Task: estimate the rev-vdW-DF2 result for SiClF3 adsorbed on the Si-terminated HfSi(210) surface (b < c < a).
Answer: closest F(ads)–Hf(surf) contact 2.48 Å, d_max(F-Si) within the adsorbate 1.61 Å and Si-Cl bond length of the adsorbed species 2.00 Å